Computed values

crystal & symmetry & system & functional & remark & substitution energy [eV] \\
\hline
AuSnSb & F-43m & Bi substituting for Sb, 1 in 8 & PET-OMat-S (machine-learned potential) & - & 0.01 \\
Zr2Si & I4/mcm, #140 & nickel at the silicon position, 1 in 8 & PBEsol & - & 1.98 \\
Y4GeBiSe2 & P2/m, #10 & tin at the bismuth position, 1 in 4 & r2SCAN+SOC & doubtful: it includes the strain energy of another functional's geometry & 0.32 \\
ordered Sc1.5In0.5N & P6_3/mmc, #194 & carbon at the nitrogen position, 1 in 12 & HSE06 & - & 2.39 \\
Sr2NiZn2P3 & P63/mmc & Cu substituting for Zn, 1 in 12 & PET-OMat-S (machine-learned potential) & - & 0.68 \\
Li2PtO3 & C2/m & Cd substituting for Li (site 1 of 3), 1 in 12 & PET-MAD-S 1.6 (machine-learned potential) & - & 2.39 \\
Cu3AsS4 & P-43m, #215 & tungsten at the copper position, 1 in 12 & r²SCAN & - & 0.25 \\
AlCo4Fe3 & P4/mmm, #123 & ruthenium at the cobalt position, 1 in 16 & SOGGA & doubtful: it includes the strain energy of another functional's geometry & 0.52 \\
SnHg2SiAs4 & I-4, #82 & lithium at the mercury position (site 2 of 2), 1 in 8 & vdW-DF3-opt1 & doubtful: it includes the strain energy of another functional's geometry & -0.89 \\
Al2PdPtZr2 & P-6m2, #187 & gold at the palladium position, 1 in 6 & r²SCAN & doubtful & 0.22 \\
Tl2PtCl4Br2 & I4/mmm & Bi substituting for Pt, 1 in 4 & PBEsol & - & -0.57 \\
Zn2Mg7Ca3 & R-3m, #166 & silver at the zinc position, 1 in 8 & r2SCAN+SOC & doubtful: it includes the strain energy of another functional's geometry & -0.16 \\
Zn5Mg2O7 & C2/m, #12 & silver at the zinc position (site 1 of 3), 1 in 15 & optB88-vdW & doubtful: it includes the strain energy of another functional's geometry & 3.80 \\
Nb2ZrMgO8 & P2, #3 & vanadium at the zirconium position, 1 in 4 & PBEsol & - & 3.79 \\
Ca2BiAs & P4/mmm & Pb substituting for Bi, 1 in 8 & r²SCAN & - & 0.33 \\
Hg19Rb5 & I4/m, #87 & cadmium at the mercury position (4-fold site), 1 in 19 & PBEsol & - & 0.29 \\